DFT results

With HSE06 hybrid DFT, we obtain for Ga3Ge2As3 (space group I2_13) a calculated band gap of 0.17 eV.
Calculations on Ba8Zr3Ta4O24 (space group R-3m) with HSE06 hybrid DFT yield a calculated band gap of 4.44 eV.
With r2SCAN meta-GGA, we obtain for Ni4Si (space group I4/m) a calculated band gap of 0.00 eV.
Calculations on GdFeSb17As5S36 (space group P1) with HSE06 hybrid DFT yield a calculated band gap of 1.89 eV.